DFT results

DD-RSH-CAM+SOC gives SnHg2MgTe4 in I-4 a calculated smallest direct gap of 1.526 eV.
LAK predicts that ZnBeS2 in I-42d, #122 has a calculated smallest direct gap of 3.984 eV.
DFT-HSE06 predicts that CdBaB2O5 in C2, #5 has a calculated smallest direct gap of 4.912 eV.
GW (G₀W₀@r2SCAN) gives MgCdZnO3 in R3m a calculated smallest direct gap of 1.978 eV.
DFT-PBEsol predicts that TiBaN2 in P4/nmm, #129 (on the lattice of BaHfN2) has a calculated smallest direct gap of 0.876 eV.
r2SCANh predicts that Al5N2P2As in Imm2, #44 (on the lattice of Ga5N2P2As) has a calculated smallest direct gap of 2.370 eV.
DD-r2SCANH gives ordered Cs0.5K0.5CaP in P4mm, #99 a calculated smallest direct gap of 2.964 eV.
DFT-HSE06 gives Be2Zn3CdSe2Te4 in C2 (+2% uniaxial strain along [100], other dimensions held) a calculated smallest direct gap of 2.109 eV, an energy relative to the unstrained cell of 2.484 meV/atom and a uniaxial stress, positive in tension of 1.541 GPa.
DFT-HSE06 gives cristobalite-type BAsO4 in I-4 (-1.2% biaxial strain in the (110) plane) a calculated smallest direct gap of 7.315 eV, an energy relative to the unstrained cell of 1.785 meV/atom and a mean in-plane stress, positive in tension of -1.649 GPa.
B1WC gives Zn2MgS3 in I-4m2, #119 a calculated smallest direct gap of 3.480 eV.
M08-SO gives KBrF2 in P63/mmc, #194 a calculated smallest direct gap of 7.181 eV.
DFT-HSE06 predicts that ordered Ga0.75Al0.25As0.5Sb0.5 in Pmm2, #25 has a calculated smallest direct gap of 0.809 eV.
DFT-HSE06 gives tin monoxide in P213, #198 a calculated smallest direct gap of 2.918 eV. In experiments on SnO (P4/nmm), the smallest direct gap is 2.27 eV.
HISS+SOC predicts that HgSnSe2 in P63mc, #186 has a calculated smallest direct gap of 1.302 eV.
HISS predicts that aluminum antimonide in P42/mnm, #136 has a calculated smallest direct gap of 1.778 eV. In the lab, AlSb (F-43m) shows a smallest direct gap of 2.27 eV (300 K).
r2SCAN+SOC gives CdPb4S3Se2 in I4mm, #107 a calculated smallest direct gap of 0.430 eV.